First-principles data

| compound | symmetry | functional | MFP above which phonons contribute half of κL at room temperature from the Boltzmann transport equation with r²SCAN+U [nm] | relative weight of four-phonon processes in the scattering of heat-conducting phonons at room temperature (r2SCAN+U Boltzmann transport) [%] |
|---|---|---|---|---|
| MgVSiO₄ | Pnma | r2SCAN+U | 37.7 | 4.0 |